At the DFT-LDA level, MgZn2O3 in Cm (+2.4% strain along the [100] axis, no transverse cell relaxation) shows an electron band mass of 0.20 m₀.